First-principles data

compound & space group & system & method & remark & theoretical band gap Eg [eV] \\
\hline
ZnMgSiO4 & C2/m & -2% uniaxial strain along [010] & GLLB-SC & - & 6.0 \\
Ba2AgSb & Fm-3m & +3% biaxial strain in the (001) plane & PBE+D3 & doubtful: the gap is so narrow that the bands may be crossed or inverted & 0.1 \\